Computed values

m-HfO2, oxygen-site carbon, on the O site with 3 Hf neighbours at a mean 2.08 Å, net spin 1 μB at charge +3 and 0 μB at charge +2
functional: HISS
remark: it has rearranged away from the named sites; one charge is never the lowest (negative U); the spin is unsure; the host also self-traps holes; such barriers missed their lab check, and real ones can be far lower
classical barrier to hole trapping by the defect in charge state +2, from configuration-coordinate curves: 1.05 eV
hole capture barrier from Marcus theory (initial charge state +2): 1.13 eV